Calculated properties

Q: What does r2SCAN+U give for Mn<sub>3</sub>Ca<sub>2</sub>O<sub>8</sub> in C2/m (temp. 300 K)?
A: The heat-carrier mean free path (median) is 65 nm, the median phonon group velocity (heat-carrying modes) is 4.0 km s⁻¹ and the median lifetime of heat-carrying phonons is 14 ps.

Task: estimate the r2SCAN+rVV10 result for ZrP2Se6 in R3 (at 600 K).
Answer: heat-carrier mean free path (median) 17 nm, median phonon group velocity (heat-carrying modes) 1.7 km s⁻¹ and median lifetime of heat-carrying phonons 9.4 ps

Task: estimate the r2SCAN+U result for cobalt chromate (CoCrO<sub>4</sub>) in Cmcm (temp. 300 K).
Answer: heat-carrier mean free path (median) 29 nm, median phonon group velocity (heat-carrying modes) 3.1 km s⁻¹ and median lifetime of heat-carrying phonons 8.9 ps

Task: estimate the r2SCAN+rVV10 result for chromium antimony trisulfide (CrSbS<sub>3</sub>) in Pnma (temp. 600 K).
Answer: heat-carrier mean free path (median) 7.6 nm, median phonon group velocity (heat-carrying modes) 2.2 km s⁻¹ and median lifetime of heat-carrying phonons 4.0 ps